Compound, Symmetry, System, Functional, Result
Ac1 Cs1 F4, No. 123, uniaxially strained by +1% along [001], DFT (r2SCAN), volume 21.2 Å³ per atom
copper thiophosphate, No. 215, -, DFT (PBEsol), formation energy from the elements -0.30 eV/atom
Hf1 Ni5, No. 65, +1.5% (100) biaxial strain, DFT (r2SCAN), lattice parameter along the a axis 3.580 Å; unit-cell parameter b 10.87 Å; cell parameter along the c axis 3.708 Å; theoretical density 10.86 g/cm³; avg. NN distance r_NN 2.490 Å; shortest bond length from Hf to its first coordination sphere 2.577 Å
potassium metagallate, No. 194, -, HISS, calculated VBM–CBM gap 6.01 eV